Simulation summary

DFT (r2SCAN) gives CaPd4Si3 [P4/mmm] a states at the Fermi level per eV per atom of its element (Ca 3d) of 0.43, a states at the Fermi level per eV per atom of its element (Pd 4d) of 0.38 and a states at the Fermi level per eV per atom of its element (Si 3p) of 0.56.
DFT (r2SCAN) predicts that Lu5Pd2Sb [I4/mcm] has a states at the Fermi level per eV per atom of its element (Lu 5d) of 0.52, a states at the Fermi level per eV per atom of its element (Lu 4f) of 0.001, a states at the Fermi level per eV per atom of its element (Pd 4d) of 0.089, a states at the Fermi level per eV per atom of its element (Sb 5s) of 0.017 and a states at the Fermi level per eV per atom of its element (Sb 5p) of 0.093.
DFT (r2SCAN) predicts that MnAs2 [C2/m] has a states at the Fermi level per eV per atom of its element (Mn 3d) of 0.47, a states at the Fermi level per eV per atom of its element (As 4s) of 0.021 and a states at the Fermi level per eV per atom of its element (As 4p) of 0.24.
DFT (r2SCAN) gives ZrNb4Mo5 [P4/mmm] a states at the Fermi level per eV per atom of its element (Zr 4d) of 0.65, a states at the Fermi level per eV per atom of its element (Nb 4d) of 0.45 and a states at the Fermi level per eV per atom of its element (Mo 4d) of 0.79.
DFT (r2SCAN) predicts that YPd9In2 [P4/mmm] has a states at the Fermi level per eV per atom of its element (Y 4d) of 0.37, a states at the Fermi level per eV per atom of its element (Pd 4d) of 0.65, a states at the Fermi level per eV per atom of its element (In 5s) of 0.17 and a states at the Fermi level per eV per atom of its element (In 5p) of 0.18.
r²SCAN+rVV10 predicts that SnAsN [P21/c] has a states at the Fermi level per eV per atom of its element (Sn 5s) of 0.10, a states at the Fermi level per eV per atom of its element (Sn 5p) of 0.17, a states at the Fermi level per eV per atom of its element (As 4s) of 0.022, a states at the Fermi level per eV per atom of its element (As 4p) of 0.18 and a states at the Fermi level per eV per atom of its element (N 2p) of 0.003.
DFT (r2SCAN) gives CoNiGa2 [Cmcm] a states at the Fermi level per eV per atom of its element (Co 3d) of 0.33, a states at the Fermi level per eV per atom of its element (Ni 3d) of 0.22, a states at the Fermi level per eV per atom of its element (Ga 4s) of 0.026 and a states at the Fermi level per eV per atom of its element (Ga 4p) of 0.14.
DFT (r2SCAN) predicts that Ti4Ni3Cu [P2] has a states at the Fermi level per eV per atom of its element (Ti 3d) of 1.01, a states at the Fermi level per eV per atom of its element (Ni 3d) of 0.49 and a states at the Fermi level per eV per atom of its element (Cu 3d) of 0.14.
DFT (r2SCAN) gives Sc5TiIr6 [Immm] a states at the Fermi level per eV per atom of its element (Sc 3d) of 0.24, a states at the Fermi level per eV per atom of its element (Ti 3d) of 0.81 and a states at the Fermi level per eV per atom of its element (Ir 5d) of 0.67.
DFT (r2SCAN) predicts that Fe2Co5 [P-1] has a states at the Fermi level per eV per atom of its element (Fe 3d) of 0.46 and a states at the Fermi level per eV per atom of its element (Co 3d) of 0.76.
DFT (r2SCAN) predicts that Y2ScAg6 [C2/m] has a states at the Fermi level per eV per atom of its element (Y 4d) of 0.98, a states at the Fermi level per eV per atom of its element (Sc 3d) of 0.78 and a states at the Fermi level per eV per atom of its element (Ag 4d) of 0.039.
DFT (r2SCAN) predicts that Sr2Ga3Si [P-6m2] has a states at the Fermi level per eV per atom of its element (Sr 4d) of 0.45, a states at the Fermi level per eV per atom of its element (Ga 4s) of 0.031, a states at the Fermi level per eV per atom of its element (Ga 4p) of 0.29 and a states at the Fermi level per eV per atom of its element (Si 3p) of 0.19.
DFT (r2SCAN) gives Ca2Cu4SnAs3 [P-4m2] a states at the Fermi level per eV per atom of its element (Ca 3d) of 0.14, a states at the Fermi level per eV per atom of its element (Cu 3d) of 0.15, a states at the Fermi level per eV per atom of its element (Sn 5s) of 0.13, a states at the Fermi level per eV per atom of its element (Sn 5p) of 0.43, a states at the Fermi level per eV per atom of its element (As 4s) of 0.033 and a states at the Fermi level per eV per atom of its element (As 4p) of 0.39.
r²SCAN+U predicts that Sr3FeSb2O9 [C2/m] has a states at the Fermi level per eV per atom of its element (Sr 4d) of 0.002, a states at the Fermi level per eV per atom of its element (Fe 3d) of 0.70, a states at the Fermi level per eV per atom of its element (Sb 5s) of 0.006, a states at the Fermi level per eV per atom of its element (Sb 5p) of 0.002 and a states at the Fermi level per eV per atom of its element (O 2p) of 0.012.
DFT (r2SCAN) gives ZnGa2Al [P4/mmm] a states at the Fermi level per eV per atom of its element (Zn 3d) of 0.013, a states at the Fermi level per eV per atom of its element (Ga 4s) of 0.12, a states at the Fermi level per eV per atom of its element (Ga 4p) of 0.24 and a states at the Fermi level per eV per atom of its element (Al 3p) of 0.21.
r²SCAN+rVV10 gives Sr2InBiAs [P21/m] a states at the Fermi level per eV per atom of its element (As 4p) of 0.039.
DFT (r2SCAN) gives G-phase Ti6Ni7Al16 a states at the Fermi level per eV per atom of its element (Ti 3d) of 0.76, a states at the Fermi level per eV per atom of its element (Ni 3d) of 0.21 and a states at the Fermi level per eV per atom of its element (Al 3p) of 0.19.
DFT (r2SCAN) gives Mg14NiZn [P-6m2] a states at the Fermi level per eV per atom of its element (Ni 3d) of 0.49 and a states at the Fermi level per eV per atom of its element (Zn 3d) of 0.003.
DFT (r2SCAN) gives In3ZrS6 [P21/m] a states at the Fermi level per eV per atom of its element (In 5s) of 0.028, a states at the Fermi level per eV per atom of its element (In 5p) of 0.033, a states at the Fermi level per eV per atom of its element (Zr 4d) of 0.029 and a states at the Fermi level per eV per atom of its element (S 3p) of 0.12.
DFT (r2SCAN) predicts that MnNiGa2 [P4/mmm] has a states at the Fermi level per eV per atom of its element (Mn 3d) of 0.60, a states at the Fermi level per eV per atom of its element (Ni 3d) of 0.53, a states at the Fermi level per eV per atom of its element (Ga 4s) of 0.033 and a states at the Fermi level per eV per atom of its element (Ga 4p) of 0.22.
DFT (r2SCAN) predicts that Cu2Au3Zn3 [P-62m] has a states at the Fermi level per eV per atom of its element (Cu 3d) of 0.071, a states at the Fermi level per eV per atom of its element (Au 5d) of 0.070 and a states at the Fermi level per eV per atom of its element (Zn 3d) of 0.004.
DFT (r2SCAN) gives Cu2PtGa [P21/m] a states at the Fermi level per eV per atom of its element (Cu 3d) of 0.093, a states at the Fermi level per eV per atom of its element (Pt 5d) of 0.22, a states at the Fermi level per eV per atom of its element (Ga 4s) of 0.054 and a states at the Fermi level per eV per atom of its element (Ga 4p) of 0.32.
DFT (r2SCAN) predicts that Nb2CoIr5 [Amm2] has a states at the Fermi level per eV per atom of its element (Nb 4d) of 0.23, a states at the Fermi level per eV per atom of its element (Co 3d) of 0.43 and a states at the Fermi level per eV per atom of its element (Ir 5d) of 0.36.
DFT (r2SCAN) predicts that Mg4ZrNb3N8 [R-3m] has a states at the Fermi level per eV per atom of its element (Zr 4d) of 0.30, a states at the Fermi level per eV per atom of its element (Nb 4d) of 0.80 and a states at the Fermi level per eV per atom of its element (N 2p) of 0.14.
r²SCAN+rVV10 predicts that SbAs (antimony arsenide) [C2/m] has a states at the Fermi level per eV per atom of its element (Sb 5s) of 0.008, a states at the Fermi level per eV per atom of its element (Sb 5p) of 0.044, a states at the Fermi level per eV per atom of its element (As 4s) of 0.005 and a states at the Fermi level per eV per atom of its element (As 4p) of 0.030.
DFT (r2SCAN) gives Mg8Sb [I4/mmm] a states at the Fermi level per eV per atom of its element (Sb 5s) of 0.034 and a states at the Fermi level per eV per atom of its element (Sb 5p) of 0.24.
DFT (r2SCAN) gives Y2Sc [Cm] a states at the Fermi level per eV per atom of its element (Y 4d) of 0.75 and a states at the Fermi level per eV per atom of its element (Sc 3d) of 0.76.
DFT (r2SCAN) predicts that Ac5Sn2O12 [C2/m] has a states at the Fermi level per eV per atom of its element (Ac 6d) of 0.039, a states at the Fermi level per eV per atom of its element (Ac 5f) of 0.075, a states at the Fermi level per eV per atom of its element (Sn 5s) of 0.001, a states at the Fermi level per eV per atom of its element (Sn 5p) of 0.005 and a states at the Fermi level per eV per atom of its element (O 2p) of 0.76.
DFT (r2SCAN) predicts that YMgCu [Pnma] has a states at the Fermi level per eV per atom of its element (Y 4d) of 1.12 and a states at the Fermi level per eV per atom of its element (Cu 3d) of 0.088.
DFT (r2SCAN) gives Fe3Al (triiron aluminide) [P4/mmm] a states at the Fermi level per eV per atom of its element (Fe 3d) of 0.46 and a states at the Fermi level per eV per atom of its element (Al 3p) of 0.18.
DFT (r2SCAN) predicts that BaYZn2 [P4/mmm] has a states at the Fermi level per eV per atom of its element (Ba 5d) of 0.67, a states at the Fermi level per eV per atom of its element (Y 4d) of 1.11 and a states at the Fermi level per eV per atom of its element (Zn 3d) of 0.010.
DFT (r2SCAN) predicts that Ca3ZrTa3N8 [R-3m] has a states at the Fermi level per eV per atom of its element (Ca 3d) of 0.16, a states at the Fermi level per eV per atom of its element (Zr 4d) of 0.093, a states at the Fermi level per eV per atom of its element (Ta 5d) of 0.36 and a states at the Fermi level per eV per atom of its element (N 2p) of 0.057.